CdIn2Se4 (I-42m), (101) surface, 5.3 Å film / DFT-PBE / γ_surf: 0.38 J/m2
Fe2MnNi4Pt (Pmm2) / DFT (LDA) / magnetic moment per atom: 1.39 μB per atom
Fe4HfMnO8 (F-43m) / DFT-PBEsol (remark: not the ground state) / magnetic moment per atom: 1.47 μB per atom
ordered Cd0.75Zn0.25S (P-43m), neutral V_Zn, periodic cell with 32 atoms / DFT-PBEsol / average outward breathing displacement of the defect's nearest neighbours: -0.042 Å / maximum host-atom displacement: 0.064 Å
LaLuO6Y2(010) surface (Cm), 3.6 Å thick film / DFT-r2SCAN / γ_surf: 1.19 J/m2
Be3ZnS2Se2 (R3m), (11-20) surface, 5.4 Å film / PET-OMat-S (machine-learned potential) / γ_surf: 0.37 J/m2
MoPb2 (P6222) / MACE-MPA-0 (machine-learned potential) / volume per atom: 22.6 Å³/atom
B2Mo3(100) surface (P4/mbm), 9.0 Å thick film / DFT-PBE / E_vac − EF: 4.39 eV